Within r²SCAN, the (131) surface of Mg2TaN3 (C2/m) (ending in Mg2TaN3 over Mg2TaN3) is found to have a calculated gap at face of 1.54 eV.